clean GaN(10-10), reaction Al(CH3)3(g) → Al(CH3)2* + CH3* (dissociative adsorption; Al(CH3)2 goes to the N atom and CH3 to the Ga atom) at two top atoms that face each other across a trough (bare Ga and bare N), 1.32 nm² cell by r2SCAN+rVV10 => length of the new Al-N bond in the product 1.89 Å, length of the new C-Ga bond in the product 2.00 Å